DFT results

WTeMoO9 (Amm2) was studied in DFT (PBE), where its average distance from Te to its 6 nearest neighbors equals 1.912 angstrom.